Simulation summary

| crystal | space group | functional | electronic density of states near the Fermi level (within about 0.2 eV) [states/eV per atom] | mean Fermi speed [10⁵ m/s] | shear modulus (VRH average) [GPa] | Hill Young's modulus EH [GPa] | polycrystalline Poisson's ratio ν (Hill average) | isotropic aggregate VP [km s⁻¹] |
|---|---|---|---|---|---|---|---|---|
| Ni2VSi | Pmm2, no. 25 | DFT (PBE) | 0.748 | 2.604 | 57.76 | 157.9 | 0.367 | 6.269 |